Simulation summary

At the detailed balance with unit sticking on RPBE//rev-vdW-DF2 level, BBr₃* on Mo(111) (remark: the same calculation in rev-vdW-DF2 missed its lab check on binding energies; some starts fell apart, so it may be short-lived) shows a lg(k_des/s⁻¹) at T = 200 °C of -3.6, a lg(k_des/s⁻¹) at T = 300 °C of -0.2 and a lg(k_des/s⁻¹) at T = 400 °C of 2.2.